{"formula": "In₄Al₂NSb₅", "sg": "Pm", "xc": "MACE-MPA-0 (machine-learned potential)", "wavenumber of the lowest-lying optical phonon at the Brillouin zone centre (negative if imaginary) [cm-1]": 33.58}
{"formula": "InCo₄NiSe₈", "sg": "F4̄3m", "xc": "DFT-r2SCAN", "E_f [eV/atom]": -0.36}
{"formula": "Hf₃ZrC₂S₂", "sg": "P3̄m1", "xc": "vdW-DF-cx", "remark": "doubtful: it includes the strain energy of another functional's geometry", "E_f [eV/atom]": -1.57}
{"formula": "WRhNi₂", "sg": "P4/mmm", "case": "with the lattice vectors of TaRhNi₂", "xc": "DFT (LDA)", "net magnetization [μ_B/atom]": 0.00}
{"formula": "ScPt₂Cd", "sg": "P4/mmm", "xc": "r2SCAN-L", "remark": "doubtful: it relaxed to a cell whose proportions differ from the given one's by over 8%", "average volume per atom [Å^3/atom]": 17.7}
{"formula": "Mn₂FeSn₃", "sg": "Cmmm", "xc": "DFT-HSE06", "net magnetization [μ_B/atom]": 1.70}
{"formula": "LaLuCu₂O₆", "sg": "R32", "case": "pressurized to 4 GPa", "xc": "sX-LDA", "calculated band gap Eg [eV]": 0.00}
{"formula": "LuRhIn₅", "sg": "P4/mmm", "xc": "MACE-MPA-0 (machine-learned potential)", "E_f [eV/atom]": -0.38}
{"formula": "Sr2Ca3Ir2", "sg": "C2/m", "xc": "PET-OMat-S (machine-learned potential)", "remark": "without LO-TO splitting", "top zone-centre optical mode [cm-1]": 219}
{"formula": "zirconium trisulfide (ZrS₃)", "sg": "P2₁/m", "case": "shear strain of +4.5% between the [001] and [010] directions", "xc": "DD-RSH-CAM", "calculated smallest direct gap [eV]": 2.210, "measured": "unstrained ZrS3 (ZrSe3 type, P21/m): smallest direct gap = 2.57 eV (single crystal, E perpendicular to b, optical absorption)"}
{"formula": "Al₄SSe₅", "sg": "C2/m", "xc": "PET-OMAD-S (machine-learned potential)", "E_f [eV/atom]": -0.77}
{"formula": "GeSSe", "sg": "P6₃mc", "xc": "DFT (LDA)", "E_f [eV/atom]": -0.24}
{"formula": "Sn₄S₃Te", "sg": "Amm2", "case": "+1.6% (100) biaxial strain", "xc": "DFT-PBEsol", "energy difference ΔE with respect to the unstrained lattice [meV atom⁻¹]": 3.105, "mean biaxial stress (tension positive) [GPa]": 1.286}
{"formula": "4H-germanium carbide", "xc": "DFT-r2SCAN", "wavenumber of the lowest-lying optical phonon at the Brillouin zone centre (negative if imaginary) [cm-1]": 122.4, "average ε∞": 7.583, "polarization-averaged long-wavelength refractive index": 2.754, "linear birefringence (e-ray index minus o-ray index)": 0.040}
{"formula": "C₁₂H₄N₂Se₂", "sg": "P1̄", "xc": "rVV10", "remark": "doubtful", "harmonic average of the effective mass of holes over crystal directions [mₑ]": 3.054}
{"formula": "Pb2ScTaO6", "sg": "Pmm2", "xc": "DFT-r2SCAN", "me* [mₑ]": 0.34}